Computed values

Task: estimate the r²SCAN+D3(BJ)-ATM result for Ba2H6Os in Fm-3m, #225.
Answer: ΔE_f -0.67 eV per atom

Q: What does PBEsol give for wurtzite BeS (at a pressure of 3 GPa)?
A: The volume per atom is 13.8 Å³/atom.

Task: estimate the r²SCAN+SOC result for W3Ta8Mo in Immm (at 8 GPa).
Answer: electronic density of states near the Fermi level (within about 0.4 eV) 0.903 states/eV per atom

Q: What does LDA give for LaNi3Rh2 in Cmmm, #65 (remark: doubtful: it includes the strain energy of another functional's geometry)?
A: The ΔE_f is -0.31 eV per atom.

Task: estimate the r²SCAN result for Ca2Ni4B4ON in Cmmm.
Answer: volume per atom 10.4 Å³/atom

Task: estimate the RPA@r²SCAN result for AgCo2Ta in P4/mmm, #123.
Answer: ΔE_f 0.11 eV per atom

Q: What does TM give for AgPd2Sr2 in Immm, #71?
A: The electronic density of states near the Fermi level (within about 0.2 eV) is 0.345 states/eV per atom.

Task: estimate the r²SCAN result for AlAs3Ga3P in Amm2, #38.
Answer: volume per atom 22.1 Å³/atom

Q: What does CHGNet 0.3.0+D3(BJ) (machine-learned potential) give for Sn4TiS4Se6 in P3m1?
A: The lowest optical phonon frequency at Γ (imaginary shown as negative) is 10.34 1/cm.

Q: What does PBEsol give for AlOPSe3 in P1, #1?
A: The ε_∞ (isotropic average) is 5.636 and the directionally averaged long-wavelength refractive index is 2.374.

Task: estimate the HSE06 result for HfTiZn4 in Pmmm, #47.
Answer: volume per atom 16.1 Å³/atom

Q: What does r²SCAN give for Y3Sc2AlN6 in C2/m (remark: doubtful)?
A: The conduction-band effective mass is 0.28 m_e.

Q: What does WC give for V2Cu3 in I4/mmm (on the lattice of V2Co3)?
A: The electronic density of states near the Fermi level (within about 0.2 eV) is 0.916 states/eV per atom.

Task: estimate the r²SCAN result for BaO6PtS in P312, #149.
Answer: density 6.291 g cm⁻³, average nearest-neighbor distance 1.826 Å, lattice constant a 4.953 Å, c 5.721 Å and mean distance d_avg of the 6 nearest atoms from the S site 1.682 Å

Q: What does HSE06 give for N2SSc4Sn in P-6m2, #187?
A: The theoretical energy gap is 0.00 eV.

Q: What does r²SCAN give for Hf2GeN in P63/mmc (+1.2% biaxial strain in the (0001) plane)?
A: The lattice constant a is 3.283 Å, the c is 13.15 Å, the density is 12.00 g cm⁻³, the average nearest-neighbor distance is 2.395 Å, the minimum first-shell coordination distance d_min of Hf is 2.262 Å and the first-shell Hf bond distance (max.) is 2.262 Å.